Simulation summary

H elimination from adsorbed Ru(dmbd)(CO)3, Ru(dmbd)(CO)3* → Ru(CH3C(CH)C(CH2)CH3)(CO)3* + H*, on Ru(10-15) at a CO precoverage of 5.9 nm⁻², 1.69 nm² cell, dmbd: 2,3-dimethylbutadiene; RPBE//rev-vdW-DF2 (remark: any barrier to entering the layer is left out); energy of the transition state relative to the gas-phase reactant 0.41 eV
reaction MoCp(CO)2(NO)* → Mo(CO)2(NO)* + (Cp)* on Mo(110) precovered with 4.6 NH per nm², in-plane cell area 1.75 nm²; RPBE//rev-vdW-DF2 (remark: the barrier may be far too high, as the path may not begin at the reactant's lowest pose; DFT didn't follow the whole path); energy of the transition state relative to the gas-phase reactant 0.05 eV